Calculated properties

Task: estimate the r2SCAN result for the 197Au Mössbauer spectrum of tetragonal VFeAu in I4mm, No. 107.
Answer: quadrupole splitting (Au) -1.89 mm/s, field gradient Vzz (Au) -17.8 ×10²¹ V/m² and field gradient's asymmetry (Au) 0.00

Task: estimate the r2SCAN+U+rVV10 result for triclinic LiFe$_{2}$Br$_{8}$ in P-1, No. 2.
Answer: largest spin moment within a sphere 3.83 μB

Task: estimate the r2SCAN result for MnFeCrO4 in P4122.
Answer: magnon bandwidth 91 meV

Task: estimate the HSE06+SOC result for electrons in tetragonal Ru$_{4}$Al$_{3}$B$_{2}$ in P4/mmm, No. 123.
Answer: Seebeck coefficient at 600 K (doping 1e+18 per cm³) 1 μV/K, Seebeck coefficient at 600 K (doping 1e+19 per cm³) 1 μV/K and Seebeck coefficient at 600 K (doping 1e+21 per cm³) 1 μV/K

Q: What does r2SCAN give for a neutral Ta vacancy in Ta3W in Immm (site 4j at 0.5 0 0.26, Ta-rich) (remark: ends as W on Ta's site, 3.3 Å from a vacancy of W)?
A: The change of net moment is 0.0 μB.

Task: estimate the r2SCAN+rVV10 result for cubic LiAu$_{3}$ZrTe$_{4}$ in P-43m, No. 215.
Answer: field gradient Vzz (Au) -9.56 ×10²¹ V/m², field gradient's asymmetry (Au) 0.00, quadrupole coupling size (Au) 126 MHz and highest NQR line (Au) 63.2 MHz

Task: estimate the r2SCAN+SOC result for holes in hexagonal SrBi$_{2}$O$_{6}$ in P6$_{3}$/mcm, No. 193.
Answer: highest power factor over relaxation time (600 K) 27 ×10¹⁰ W/(m K² s)

Task: estimate the r2SCAN+SOC result for orthorhombic TaCrP in Pnma, No. 62.
Answer: magnetic anisotropy constant 0.82 MJ/m³, magnetic anisotropy energy 0.21 meV per magnetic atom, magnetic anisotropy field 3.9 T, magnetic hardness parameter 1.94 and bound on the energy product 55 kJ/m³